r2SCAN+rVV10 run on cubic YB₆ (110)/cubic BAs (110) interface finished: shortest interfacial contact distance = 1.71 Å, dipole potential step across the interface = 0.61 eV
r2SCAN+rVV10 run on cubic LaRu₂ (100)/orthorhombic Sb₂Se₃ (100) interface finished: shortest interfacial contact distance = 2.43 Å, dipole potential step across the interface = -1.60 eV
r2SCAN+rVV10 run on cubic Ti₃AlN (110)/orthorhombic LaRhO₃ (001) interface finished: shortest interfacial contact distance = 1.86 Å, dipole potential step across the interface = -0.43 eV
r2SCAN+rVV10 run on cubic YAg (110)/orthorhombic RbO (011) interface finished: shortest interfacial contact distance = 2.07 Å, dipole potential step across the interface = 3.52 eV
r2SCAN+rVV10 run on Pm-3m HoMg(110) on P63mc AlN(11-20) finished: shortest interfacial contact distance = 2.27 Å, dipole potential step across the interface = 0.27 eV
r2SCAN+rVV10 run on P6/mmm La10Si8O3(10-10) on P21/c SrNb2O6(101) finished: shortest interfacial contact distance = 2.03 Å, dipole potential step across the interface = -1.65 eV
r2SCAN+rVV10 run on tetragonal Mo₅Si₃ (110)/cubic C (110) interface finished: shortest interfacial contact distance = 1.84 Å
r2SCAN+rVV10 run on cubic ScPd₃ (110)/rhombohedral BaTiO₃ (112̄0) interface finished: shortest interfacial contact distance = 2.01 Å, dipole potential step across the interface = 0.58 eV